| Crystal | Space group | Case | Functional | Remark | Result |
|---|---|---|---|---|---|
| clean Co(0001) vs. methylated amorphous SiO₂ as a proxy for SiOCH, with Si-CH₃ and OH densities of 2.8 and 1.4 nm⁻² | - | initial uptake of bis(ethylcyclopentadienyl)ruthenium after the inhibitor bis(dimethylamino)dimethylsilane (100 Pa; a full layer wherever it stays), at 10 Pa precursor | transition-state theory on optB88-vdW//r2SCAN+rVV10 (no better than guessing on published processes) | r2SCAN+rVV10 missed its lab check on sticking probabilities; first steps on ideal surfaces, not a film's selectivity; one patch of a glass that a learned potential made; the slab may have a lower form; this approach missed its lab check on selectivity; uptake on Co(0001) may be too high; uptake on SiOCH may be too high | log10[uptake rate on Co(0001) / uptake rate on SiOCH] at 150 °C 23.4; log10[uptake rate on Co(0001) / uptake rate on SiOCH] at 250 °C 18.3; log10[uptake rate on Co(0001) / uptake rate on SiOCH] at 350 °C 14.6 |
| gas-phase reaction Si2H6 + H2O → SiH3(OH) + SiH4 | - | - | ωB97M(2)//PBE0-D3(BJ) | not checked against measurements; the barrier from the reactants' complex may be much higher | Δ‡H (one step, 298 K, from separated reactants) 168.2 kJ mol⁻¹ |
| clean Ru(0001) surface | - | MoCl5 adsorbed on a full inhibitor layer of butanal (bound by butanal → C4H7O* + ½ H2; 3.8 per nm²), supercell area of 1.57 nm² | optB88-vdW//r2SCAN+rVV10 | not checked against measurements; it binds more strongly between the inhibitors; the adsorbed precursor is ionized, so this holds only at about one per cell | E_ads of the molecule (negative = bound) -1.36 eV |
| oxygen vacancy in amorphous In–Ga–Zn–O (In:Ga:Zn = 2:1:2) | - | 161-atom supercell, sample 7 | DD-PBE0 | a learned potential made the glass; not checked against measurements; the highest saddle's energy is only estimated | long-range migration barrier from the lowest-energy site, charge state +2 1.31 eV |
| amorphous InGaZnO₄ quenched at 270 K/ps | - | Ga atom (bonded to 4 O; 3.62 Å from the defect) at interstitial H (charge +1; as a hydroxyl; nearest metals Ga at 2.4 Å, Zn at 2.6 Å, Ga at 2.6 Å, In at 2.7 Å and In at 2.7 Å) | r²SCAN | such values missed their lab check; a learned potential made the glass | ⁷¹Ga quadrupole coupling C_Q (eQV_zz/h) 20.3 MHz; quadrupolar asymmetry 0.59 |
| Br atom transfer from adsorbed SiBr₂CH₃ to the Si-terminated C54-TiSi₂(111) surface, leaving SiBrCH₃* | - | - | optB88-vdW//rev-vdW-DF2 | not checked against measurements | reaction energy with each species adsorbed separately -0.03 eV |
| clean W(110) surface | - | C atom (in CH3; bonded to 3 H, and to 3 W of the surface; one of 2 alike) of reacted InMe3 (split into CH3In (on W) and 2 × CH3 (on W)), adsorption density 0.88 nm⁻² | r2SCAN ΔSCF on r2SCAN+rVV10 geometries | not checked against measurements; other products may be lower | C 1s XPS chemical shift vs. gas-phase In(CH3)3 (C bonded to 3 H and In) after adding the surface's pre-adsorption work function 0.02 eV; initial-state part of the C 1s shift (relative to C bonded to 3 H and In in gaseous InMe3, after adding the adsorbate-free surface's work function) 2.78 eV; final-state (screening) part of the C 1s shift (relative to C bonded to 3 H and In in gaseous InMe3, after adding the adsorbate-free surface's work function) -2.76 eV |
| reaction of HCl with Si(OSiH₃)₂F–OSiH₃ (model compound for SiO₂) that cleaves the Si–O linkage in aqueous solution | - | 3 additional explicit water molecules, 1 M preassociated etchant, associative pathway | B3LYP-D4/C-PCM | this method missed its lab check | free energy difference at 25 °C between the two points that fix the ωB97M-V barrier (upper minus lower) 105.4 kJ mol⁻¹ |
| wurtzite AlN alloyed with Mg and Si at 8.33% and 8.33% of the cation sites, respectively | - | (0001) thin film under +2% biaxial strain, one quasirandom Al₄₀Mg₄Si₄N₄₈ supercell | GGA-PBEsol | the same calculation in r2SCAN+rVV10 missed its lab check | basal-plane high-frequency permittivity ε∞,11, 3 ∥ c 4.64; high-frequency relative permittivity ε∞ along c 4.85 |
| the gas-phase dissociation SnFI3 → SnFI2 + I | - | - | r2SCAN-D4//ωB97X-D3(BJ) | not checked against measurements | bond strength (BDE, 0 K) 2.23 eV |
| sapphire (alumina) | - | complex formed by an Al vacancy defect and a C-on-Al substitution (Vac(Al)–C(Al)), charge 0, spin 1, about C1 symmetry, nucleus: O with 4 Al at 1.86 to 2.04 Å, 6.26 Å from the atom with the most spin | r2SCAN on HSE06 geometries | the ground state is unsure; in a test radical the isotropic part was over 25% off the all-electron value | a_iso(¹⁷O) -14.8 MHz; ¹⁷O dipolar hyperfine coupling T (A∥ = a_iso + 2T) -11.2 MHz |
| α-cristobalite SiO2(101) with 4.9 single silanols per nm² | - | reaction O-SiH3* + H2O → O-SiH2(OH)* + H2 (co-reactant's ligand exchange; following O-H* + SiH3(NiPr2) → O-SiH3* + HNiPr2; the grafted Si is bonded to one O of the surface), 1.63 nm² cell | r2SCAN+rVV10 | not checked against measurements | adsorption energy before reaction (negative if bound) -0.71 eV; energy of the separated products relative to the separated reactants -1.35 eV; E(separated products, best site found) − E(separated reactants) -1.42 eV; ΔE_rxn from the separated reactants to the adsorbed products, prior to desorption -1.43 eV; energy needed to release the adsorbed product into the gas phase 0.08 eV |
| hexagonal YPdPb | P6̄2m | r2SCAN-relaxed structure | HSE06 + Boltzmann transport with a constant mean free path | the same calculation in r2SCAN missed its lab check; so anisotropic that a polycrystal's value can lie far from the mean | low-field ordinary Hall constant at 295 K for a field applied along the a direction (positive if hole-like) -0.258 ×10⁻¹⁰ m³/C; weak-field ordinary Hall constant at 295 K for a c-axis field (positive if hole-like) 29.2 ×10⁻¹⁰ m³/C; low-field ordinary Hall constant at 295 K, averaged over field directions (positive if hole-like) 9.55 ×10⁻¹⁰ m³/C |
| hexagonal NbSi₂ (niobium disilicide) | P6₂22 | freestanding [21̄1̄0]-oriented nanowire, 0.48 nm in diameter,, periodic Nb₂Si₄ cell of 6 atoms, current parallel to the wire, at 300 K | PBEsol + non-self-consistent spin-orbit coupling on rescaled r2SCAN geometries | not checked against measurements; partly reconstructed from the ideal cut; gapped, so only thermal carriers conduct and the value is very unsure | Sharvin conductance 0.212 G₀; ballistic electrical conductance divided by cross-section area 0.0906 ×10¹⁵ S/m²; ballistic conductance per area normalized to the bulk value 0.251; bulk-normalized conductivity (CRTA, same τ as bulk) 0.178 |
| In-Zn-O in the amorphous phase (In:Zn at. ratio 5:1) | - | O atom (bonded to 4 In at 2.17 to 2.29 Å), pristine structure from quench run 2 | LAK on r2SCAN geometries | such values missed their lab check; a learned potential made the glass | nuclear quadrupole coupling constant C_Q of ¹⁷O 2.56 MHz |
| diamond cubic silicon | - | complex formed by interstitial F and substitutional Au (Fᵢ–Au(Si)), charge -1, spin 1/2, about Cs symmetry, nucleus: F with 1 Si at 1.63 Å, part of the defect, 2.67 Å from the atom with the most spin | DD-PBE0 on HSE06 geometries | sensitive to the k-mesh | site spin magnetisation (Voronoi-cell integration) 0.013 electrons |
| ZnEt2 adsorbed on Si0.5Ge0.5(100)-(2×1), with one H on each dimer atom | - | coverage 0.82 per nm², reacted: split into ZnC2H5 (on Ge) and C2H5 (on Si), 1 Zn-C bond opened | ωB97M-V//r2SCAN+rVV10 | not checked against measurements; one random arrangement of the alloy; other products may be lower | reactive chemisorption energy, gas-phase reference (negative = exothermic) -1.09 eV |
| amorphous In-Ga-Zn oxide (In:Ga:Zn = 4:1:1) | - | In atom (bonded to 6 O at 2.13 to 2.41 Å), defect-free, quenched sample 1 | HSE06 on r2SCAN geometries | such values missed their lab check, which had only other elements; a learned potential made the glass; the sign means little, as η is near 1 | ¹¹⁵In nuclear quadrupole coupling constant (C_Q) 153 MHz |
| α-AlF₃(011̄2) with an added AlF₃ monomer | - | reaction Al(HCOO)3* → Al(HCOO)3(g) at the added Al atom (originally bonded to 5 F), cell area 1.92 nm² | r2SCAN+rVV10 | not checked against measurements; a state may be metastable | energy cost of releasing the etch product from the surface into the gas phase 4.08 eV |
| Gd-substituted Al₀.₆₇Sc₀.₃₃N in the layered hexagonal phase, kept flat, with Gd at 16.7% cation-site occupancy | - | fully relaxed, single Al₂₄Sc₁₆Gd₈N₄₈ SQS | HSE06 on r2SCAN+rVV10 geometries | not checked against measurements; 4f levels left out | valence band top measured from that of the wurtzite phase, using anion alignment 1.11 eV; LUMO level relative to the wurtzite phase's LUMO, aligned at the anions -0.78 eV |
| the aqueous cleavage of the Ge-O bond of Ge(OH)3-OSiH3 (a cluster model of SiGe's oxide) by F⁻ | - | 3 further explicit waters, etchant at 1 mol/L, associative path | ωB97M-V/C-PCM//B3LYP-D4 | this method missed its lab check | Gibbs free energy of association of the separated reactants into the reactant complex at 25 °C 1.0 kJ mol⁻¹; G(TS1) − G(separated reactants) for Ge–F formation at 25 °C 9.8 kJ mol⁻¹; free energy of the adduct intermediate relative to the isolated reactants at 25 °C -9.7 kJ mol⁻¹; Gibbs free energy change ΔG on going from the separated reactants to the second TS (Ge–O scission) at 25 °C 42.7 kJ mol⁻¹; ΔGPC relative to isolated reactants (T = 25 °C) 6.4 kJ mol⁻¹ |
| LiNbO3-type lithium tantalate | - | P-on-O substitution (P(O)) | HSE | an unsure finite-size correction; the host's gap is unsure; not checked against measurements | transition level (+7/+5) above Ev 2.98 eV; transition level (+7/+5) below Ec 2.50 eV |
| tetragonal NbAl₃ (niobium trialuminide) | I4/mmm | Fᵢ migration | r²SCAN | not checked against measurements; a lower path may have been missed; the barrier differs much at the rougher settings that chose the path | activation barrier for 3D migration neglecting zero-point vibrational energy 1.19 eV; zero-point-corrected energy barrier to three-dimensional migration 1.19 eV |
| gaseous XeF3⁺ | - | singlet, cation of: xenon trifluoride | ωB97X-D3(BJ) | - | ZPVE 0.176 eV |